First-principles data

| crystal | system | theory | remark | result |
|---|---|---|---|---|
| *CH<sub>2</sub>C(O)CHC(CH<sub>2</sub>)O → *CH<sub>2</sub>C(O)CHC(CH)O + *H on CO*-precovered Ru(0001), 3.9 CO* nm⁻² | 1.02 nm² surface supercell | harmonic transition-state theory on r2SCAN+rVV10//rev-vdW-DF2 | the same calculation in rev-vdW-DF2 missed its lab check on clean surfaces' barriers | log10(k<sub>f</sub>/s⁻¹) at 200 °C 4.0; log10(k<sub>f</sub>/s⁻¹) at 300 °C 5.7; log10(k<sub>f</sub>/s⁻¹) at 400 °C 6.9; log10 of the site-normalized backward rate constant in s⁻¹ at unit coverages, 300 °C 7.2 |
| elementary step MoH<sub>2</sub>* + H* → MoH* + H<sub>2</sub>* on Mo(111) | - | harmonic transition-state theory on rev-vdW-DF2 | this method missed its lab check on barriers | log10 k<sub>fwd</sub> (s⁻¹ per site, unit coverages) at 200 °C 2.2; log10 k<sub>fwd</sub> (s⁻¹ per site, unit coverages) at 300 °C 4.3; log10 k<sub>fwd</sub> (s⁻¹ per site, unit coverages) at 400 °C 5.8 |